Calculated properties

r2SCAN predicts that Lu7TlGe4O20 (Pc, No. 7) has a bulk modulus of 101 GPa.